B3LYP-D4/C-PCM with 12 explicit outer waters predicts that aqueous [Zn(CH2N5)(H2O)5]⁺ (octahedral, singlet, ligand bound by 1 ring N; ligand, in any protonation state: 5-aminotetrazolate) has an average Zn–N(ring) bond length of 2.093 Å, an average Zn–OH₂ bond length of 2.173 Å, a number of hydrogen bonds accepted from the solute by outer-shell water molecules of 8 and a number of solute–outer water hydrogen bonds with the solute as acceptor of 6.

DFT-PBEsol predicts that cubic gallium arsenide (GaAs) (No. 216) (uniaxial tension along [100] superimposed on a constant hydrostatic tensile stress of 2 GPa, other stress components relaxed, stress and strain relative to the hydrostatic state) has a tensile Cauchy stress σ at a strain of 30% of 16.6 GPa, a tensile Cauchy stress σ at a strain of 32.5% of 16.4 GPa and a tensile Cauchy stress σ at a strain of 35% of 15.7 GPa.

HISS predicts that a-HfO2/a-InGa3Zn2O8 interface with a nearby oxygen vacancy (0.7 Å into the amorphous InGa3Zn2O8 from interface 1, total charge 0, reaction: the O vacancy + H2 → 2 H on its cations) (remark: one path at one site in one model; an end point may not be fully relaxed; may include a change elsewhere in the stack; not checked against measurements) has an EIS − E(site⁰) − E(H2, gas) of 0.30 eV and an apparent reaction barrier measured from the isolated neutral site and gaseous H2 of 1.86 eV.

PBEsol on r2SCAN+rVV10 geometries gives a free-standing (001) film of 6 cation layers cut from polar orthorhombic (Pca21) ZrO2 (polar axis c, with 4 H2O taken up on each face per 27 Å² cell, faces named by its polarization as cut) (remark: the same calculation in r2SCAN+rVV10 missed its lab check; the film left that phase as it relaxed, and what it became depends on the search; rough, as the bare film leaves this phase) an adsorption energy per H2O relative to the bare film (negative if favorable) of -1.118 eV.

PBEsol + Boltzmann transport with a constant mean free path predicts that cubic AlAu4 (No. 198) (r²SCAN geometry) (remark: not checked against measurements) has a three-axis average of the transverse orbital MR at a field-mean free path product of 100 T nm of 3.8 %, a three-axis average of the transverse orbital MR at a field-mean free path product of 1000 T nm of 98 %, an orbital Δρ/ρ (B ∥ I, three-axis average, Bℓ = 100 T nm) of 1.9 % and an orbital Δρ/ρ (B ∥ I, three-axis average, Bℓ = 1000 T nm) of 26 %.

DFT-r2SCAN gives wurtzite AlN with Ca on 8.33% of the cation sites and Ti on 8.33% of the cation sites ((0001) film at 0% biaxial strain, one quasi-random Al40Ca4Ti4N48 cell) (remark: the same calculation in HSE06 missed its lab check) a calculated Eg (counting any defect levels) of 1.99 eV.

HSE06 on r2SCAN+rVV10 geometries predicts that tetragonal (P42/nmc) Hf0.5Zr0.5O2 with Gd on 6.25% of the cation sites and compensating vacancies on 1.56% of the O sites (clamped to the polar phase's (001) plane at 0% biaxial strain, in its own lowest orientation, one quasi-random Hf15Zr15Gd2O63 cell) (remark: not checked against measurements; 4f levels left out) has a ΔE_HOMO relative to the polar Pca2_1 film, aligned at the anions of -0.06 eV and an anion-aligned conduction band edge, with the polar Pca21 film's conduction band edge as zero of 0.79 eV.

B3LYP-D4/C-PCM predicts that the first transition state in the aqueous cleavage of the Si-O bond of Si(OH)2F-OSiH3 (a cluster model of SiO2) by NH2OH (by its O) (3 further explicit waters, etchant at 1 mol/L, associative path; at this point: Si-O forms) has a Si–O(leaving group) distance of 1.627 Å, an imaginary-mode frequency νi (magnitude) of 82 cm⁻¹, a d(Si–O) of the forming bond of 2.629 Å and an angle between the forming bond and the leaving-group bond of 80 °.

DFT-HSE06 gives wurtzite GaN with Mg on 4.17% of the cation sites and Ti on 4.17% of the cation sites (stress-free, one quasi-random Ga44Mg2Ti2N48 cell) (remark: not checked against measurements) a kt² of 1.9 %.

ωB97M-V/C-PCM//B3LYP-D4 predicts that the aqueous cleavage of the Si-O bond of Si(SiH3)3-OH (a cluster model of silicon) by HF (3 further explicit waters, etchant at 1 mol/L, associative path) (remark: this method missed its lab check; the change with temperature is unreliable) has a log10(k_Eyring/s⁻¹) per bond at 80 °C with 1 mol/L etchant of -0.5.

DFT (LDA) gives wurtzite-structure ZnO with 4.17% cation-site occupancy by silicon and 4.17% charge-compensating metal-site vacancies (fully relaxed Zn44Si2O48 supercell, one special quasi-random structure) (remark: not checked against measurements) a cell length a of 3.178 Å and a unit-cell edge c of 5.135 Å.

ωB97M-V//ωB97X-D3(BJ) gives gaseous Zr(NHMe)3 (name: tris(methylamido)zirconium) (remark: not checked against measurements) an adiabatic electron affinity Eea of 0.10 eV.

optB88-vdW//r2SCAN+rVV10 gives the reaction Ge-H* + aniline → Ge-NHPh* + H2 on Si0.5Ge0.5(100), with OH on each dimer's Si and H on its Ge, on alternate sides of the row (1.22 nm² supercell) (remark: not checked against measurements; one random arrangement of the alloy) a reaction energy to the adsorbed products, relative to the separated reactants of -0.51 eV, a reaction energy to the fully separated products, referenced to the separated reactants of -0.41 eV and an energy cost of desorbing the volatile by-product of 0.11 eV.

RPBE//rev-vdW-DF2 gives CH3NH adsorbed on the (010) surface of ScSi with mixed Sc/Si termination (lattice parameters c < a < b) (remark: the same calculation in rev-vdW-DF2 missed its lab check) a reaction energy to form it from the gases CH4, NH3 and H2 of 0.29 eV.

r2SCAN + T-matrix and Boltzmann transport predicts that Gd on the Ga site in wurtzite gallium nitride (uncharged defects at 1E20/cm3, mean over crystal directions) (remark: this method missed its lab check) has a lattice thermal conductivity at 300 K with a boundary scattering length of 20 nm of 16.7 W/(m·K), a lattice thermal conductivity at 300 K with a boundary scattering length of 100 nm of 36.0 W/(m·K) and a lattice thermal conductivity at 300 K with a boundary scattering length of 1000 nm of 60.2 W/(m·K).

binary-encounter-Bethe (BEB) theory on Hartree-Fock orbitals with an ωB97M-V threshold gives gaseous La(NH2) (name: amidolanthanum) (remark: not checked against measurements; its ionization threshold is unsure; Hartree-Fock's electronic state may differ from DFT's) a 8 eV total electron ionisation (EI) cross-section of 3.55 Å², a 10 eV total electron ionisation (EI) cross-section of 5.34 Å², a 12 eV total electron ionisation (EI) cross-section of 6.68 Å², a 15 eV total electron ionisation (EI) cross-section of 8.14 Å², a 20 eV total electron ionisation (EI) cross-section of 9.62 Å² and a 30 eV total electron ionisation (EI) cross-section of 10.7 Å².

HSE06 on r2SCAN geometries gives a Zn atom (bonded to 4 O; to 5 O without the defect; 2.36 Å from the defect) at an O vacancy holding one H (charge -1; as H on metal; the missing O was bonded to 4 Zn; nearest metals Zn at 1.8 Å, Zn at 1.9 Å, Zn at 2.4 Å, Zn at 2.6 Å and Zn at 3.2 Å) in amorphous In-Zn-O with In:Zn = 1:5 (remark: such values missed their lab check; a learned potential made the glass; it may ionize in a larger cell; metals trap two of the electrons, and in HSE06 such forms are almost never as stable as charge +1) a ⁶⁷Zn C_Q of -18.3 MHz.

r2SCAN + harmonic transition-state theory gives H_{i} migration in cubic AlIr (No. 221) (without tunneling correction) (remark: not checked against measurements; the real crystal is probably full of vacancies, unlike this ideal one; most of the impurity would be trapped at vacancies, so a measured diffusivity would be lower) a ratio of the diffusion coefficient of deuterium to that of hydrogen at 100 °C of 0.92, a ratio of the diffusion coefficient of deuterium to that of hydrogen at 400 °C of 0.79 and a ratio of the diffusion coefficient of deuterium to that of hydrogen at 800 °C of 0.74.

harmonic transition-state theory on optB88-vdW//rev-vdW-DF2 gives the reaction RuO2* → RuO* + O* on Ru(0001) precovered with 3.9 O per nm² (1.02 nm² cell) (remark: the same calculation in rev-vdW-DF2 missed its lab check on clean surfaces' barriers; the layer rearranges into a higher form than its reference, and a lower one may exist) a log10 of the rate constant of the forward reaction in s⁻¹ at 200 °C of 7.5, a log10 of the rate constant of the forward reaction in s⁻¹ at 300 °C of 8.4, a log10 of the rate constant of the forward reaction in s⁻¹ at 400 °C of 9.0 and a 300 °C reverse rate constant per site at unit coverages, log10(k/s⁻¹) of 10.0.

LAK on r2SCAN geometries gives an In atom (bonded to 6 O; 3.64 Å from the defect) at interstitial H (charge -1; as a hydroxyl; nearest metals Zn at 2.3 Å, Ga at 2.4 Å, In at 2.6 Å, In at 2.6 Å and In at 2.9 Å) in amorphous In-Ga-Zn oxide (In:Ga:Zn = 10:1:1) (remark: such values missed their lab check, which had only other elements; a learned potential made the glass; it may ionize in a larger cell; metals trap two of the electrons, and in HSE06 such forms are almost never as stable as charge +1; includes a lasting rearrangement of the glass; the sign means little, as η is near 1) a ¹¹⁵In C_Q of -121 MHz.

rev-vdW-DF2 gives adsorbed BC on Si-terminated CoSi2(111) a minimum adsorbate–surface B–Si distance of 1.93 Å, a minimum adsorbate–surface B–Co distance of 2.00 Å, a minimum adsorbate–surface C–Si distance of 1.78 Å, a minimum adsorbate–surface C–Co distance of 1.98 Å and a d(B–C) in the adsorbate of 1.49 Å.

r2SCAN+rVV10 predicts that the reaction N-AlMe2* + H → N-AlMe(CH2)* + H2 (hydrogen abstraction by a radical; following N-H* + AlMe3 → N-AlMe2* + CH4; the grafted Al is bonded to one N and one NH2 of the surface) on AlN(10-10) with every surface Al capped by one NH2 and every surface N by one H (0.93 nm² supercell) has a zero-point energy correction to the activation barrier from the adsorbed state of -0.06 eV, a zero-point energy of the transition state relative to that of the isolated reactants of -0.05 eV and a zero-point vibrational energy (ZPVE) correction to the energy of reaction, from separated reactants to separated products of -0.08 eV.

r2SCAN+rVV10 predicts that BF3 on TiN(111) terminated by a complete O layer in the following N positions, with H on one third of the O (intact molecule, surface coverage 1.08 nm^-2) (remark: not checked against measurements; an idealized termination) has a ΔE_ads (negative means binding) of -1.49 eV.

DFT-r2SCAN predicts that a Ga atom (bonded to 4 O; 3.49 Å from the defect) at an O vacancy (charge 0; the missing O was bonded to 3 In and 1 Ga; nearest metals Ga at 1.8 Å, In at 2.0 Å, In at 2.4 Å, In at 2.5 Å and Ga at 3.5 Å) in amorphous In-Ga-Zn oxide (In:Ga:Zn = 2:1:2) (remark: such values missed their lab check; a learned potential made the glass) has a ⁷¹Ga quadrupole coupling constant (C_Q) of -21.9 MHz and an asymmetry parameter of the nuclear quadrupole interaction of 0.53.

r2SCAN+rVV10//rev-vdW-DF2 predicts that Ni(CH2CHCH2)Cp adsorbed on Ni(111) (remark: the same calculation in rev-vdW-DF2 missed its lab check) has a formation energy (against Ni(CH2CHCH2)Cp(g)) of -1.18 eV and an E_f [reference phases: Ni(s), CH4(g), H2(g)] of 9.72 eV.

DFT-r2SCAN predicts that CsCl-type BeRh (remark: not checked against measurements) has a square of the Drude plasma energy, (ħω_p)² of 77.6 eV².

PW6B95-D3(BJ)//ωB97X-D3(BJ) predicts that the gas-phase silylation SnCl2 + Si2H6 → Sn(SiH3)Cl + SiH3Cl (remark: not checked against measurements) has an enthalpy of the singlet transition state relative to the separated reactants at 298 K of 101.3 kJ mol⁻¹.

PBE0-D3(BJ)//ωB97X-D3(BJ) gives the gas-phase dissociation Rh(acac)(C4H6) → Rh(C4H6) + acac (acac: acetylacetonato, ligand: butadiene) (remark: not checked against measurements) a bond dissociation energy at 0 K of 4.29 eV.

DFT-PBEsol gives cubic tantalum (Ta) (No. 229) (fully relaxed (110)[1-11] shear deformation) (remark: not checked against measurements) a γ_eng at τ_peak of 21 %.

ωB97M-V/SMD//B3LYP-D4 with no outer waters gives aqueous [SbF3(OH)3]⁻ (octahedral, singlet) an IAO partial charge of Sb of 2.52 e, an average IAO charge per F ligand of -0.65 e, an average net charge per OH⁻ ligand from IAO population analysis of -0.52 e and a most positive IAO partial charge among the hydrogen atoms of 0.407 e.

scalar-relativistic Hartree-Fock predicts that the iridium–thallium neutral-atom pair in isolation (lowest electronic state found, head-on collision, vs. center-of-mass energy) (remark: not checked against measurements) has a distance of closest approach at 300 eV of 1.044 Å, a distance of closest approach at 1000 eV of 0.793 Å and a distance of closest approach at 3000 eV of 0.597 Å.

scalar-relativistic MP2 predicts that the chlorine–mercury neutral-atom pair in isolation (lowest-energy state found, with respect to the isolated atoms) (remark: not checked against measurements) has a pair potential V(r) at r = 1 Å of 149.4 eV, a pair potential V(r) at r = 1.1 Å of 96.04 eV, a pair potential V(r) at r = 1.2 Å of 62.59 eV, a pair potential V(r) at r = 1.3 Å of 40.88 eV, a pair potential V(r) at r = 1.4 Å of 26.45 eV and a pair potential V(r) at r = 1.5 Å of 16.77 eV.